{"formula": "gas-phase reaction SnH3(OH) → SnH2 + H2O", "xc": "r2SCAN-D4//PBE0-D3(BJ)", "remark": "not checked against measurements", "activation enthalpy at 298 K (one step) [kJ/mol]": 183.3}
{"formula": "gas-phase reaction AlI3 + H2O → AlI2(OH) + HI", "xc": "ωB97M-V//PBE0-D3(BJ)", "remark": "not checked against measurements; the saddle lies below the separated products; the reactants first form a complex; the barrier from the reactants' complex may be much higher", "activation enthalpy at 298 K (one step, from separated reactants) [kJ/mol]": -7.4, "Gibbs energy of activation at 298 K and 1 bar (one step, from separated reactants) [kJ/mol]": 31, "Gibbs energy of activation at 500 K and 1 bar (one step, from separated reactants) [kJ/mol]": 58, "Gibbs energy of activation at 700 K and 1 bar (one step, from separated reactants) [kJ/mol]": 84}
{"formula": "gas-phase reaction P(NEt2)3 + NH3 → P(NH2)(NEt2)2 + HNEt2", "xc": "ωB97M(2)//PBE0-D3(BJ)", "remark": "not checked against measurements; the barrier from the reactants' complex may be much higher", "activation enthalpy at 298 K (one step, from separated reactants) [kJ/mol]": 212.9}
{"formula": "gas-phase reaction TiCp2Me2 + H2 → TiCp2HMe + CH4", "xc": "ωB97M(2)//ωB97M-V", "remark": "not checked against measurements", "activation enthalpy at 298 K (one step, from separated reactants) [kJ/mol]": 85.8}
{"formula": "gas-phase reaction Mo(OEt)6 → MoH(OEt)5 + MeCHO", "xc": "ωB97M-V//PBE0-D3(BJ)", "remark": "not checked against measurements", "activation enthalpy at 298 K (one step) [kJ/mol]": 178.6, "Gibbs energy of activation at 298 K and 1 bar (one step) [kJ/mol]": 179, "Gibbs energy of activation at 500 K and 1 bar (one step) [kJ/mol]": 179, "Gibbs energy of activation at 700 K and 1 bar (one step) [kJ/mol]": 178}
{"formula": "gas-phase reaction PH2(OtBu) → PH2(OH) + Me2C=CH2", "xc": "CCSD(T)//PBE0-D3(BJ)", "remark": "not checked against measurements", "activation enthalpy at 298 K (one step) [kJ/mol]": 231.6}
{"formula": "the gas-phase oxidative addition Ni(CO)3 + CH3CH2I → Ni(C2H5)I(CO)3", "xc": "r2SCAN-D4//ωB97X-D3(BJ)", "remark": "the same calculation in ωB97M-V missed its lab check on activation energies; backside and radical paths weren't searched", "activation enthalpy at 298 K (from separated reactants, singlet path) [kJ/mol]": 67.7}
{"formula": "gas-phase reaction SnH3(tBu) → SnH4 + Me2C=CH2", "xc": "r2SCAN-D4//PBE0-D3(BJ)", "remark": "not checked against measurements", "activation enthalpy at 298 K (one step) [kJ/mol]": 319.1}
{"formula": "the gas-phase reaction TeH(OMe) → Te + MeOH", "xc": "r2SCAN-D4//PBE0-D3(BJ)", "remark": "not checked against measurements; the products need a change of spin", "activation enthalpy at 298 K (one step) [kJ/mol]": 147.9}
{"formula": "gas-phase reaction Si(CH3)3(N(CH3)2) + Si(OH)(NH2)3 → Si(CH3)3(OSi(NH2)3) + HN(CH3)2", "case": "second reactant: a molecular model of a silanol on nitride; surface modeled: silicon nitride", "xc": "PW6B95-D3(BJ)//ωB97X-D3(BJ)", "remark": "not checked against measurements", "activation enthalpy at 298 K (from separated reactants, singlet path) [kJ/mol]": 53.1}
{"formula": "the gas-phase reaction PH2(NiPr2) → PH + HNiPr2", "xc": "PBE0-D3(BJ)", "remark": "not checked against measurements; the products need a change of spin", "activation enthalpy at 298 K (one step) [kJ/mol]": 206.0, "activation entropy at 298 K and 1 bar (one step) [J/(mol K)]": -2}
{"formula": "Si(CH3)4 + Zn(C2H5)2 → Si(CH2CH3)(CH3)3 + Zn(C2H5)(CH3) (gas-phase ligand exchange)", "xc": "PBE0-D3(BJ)//ωB97X-D3(BJ)", "remark": "not checked against measurements", "activation enthalpy at 298 K (from separated reactants, singlet path) [kJ/mol]": 201.2}